Calculations on the reaction CF3C2H4SH → C3H4F3S* + H* (by S-H scission, with the H going to the surface's N) on bare TiN(100) (1.16 nm² cell, gas at 10 Pa) with transition-state theory on optB88-vdW//r2SCAN+rVV10 (remark: r2SCAN+rVV10 missed its lab check on sticking probabilities; with estimated vibrations) yield a log k (base 10, k in s⁻¹) for the surface reaction from the adsorbed state at 250 °C of 12.0.
With transition-state theory on rev-vdW-DF2//r2SCAN+rVV10, we obtain for the reaction CF3C2H4SH → C3H4F3S* + H* (by S-H scission) on a-HfO₂ slab with 6.7 surface OH per nm² (in-plane cell area 1.19 nm², pressure of the gas 10 Pa) (remark: this method missed its lab check on sticking probabilities; one patch of a glass that a learned potential made; with estimated vibrations) a log k (base 10, k in s⁻¹) for the surface reaction from the adsorbed state at 250 °C of 12.7.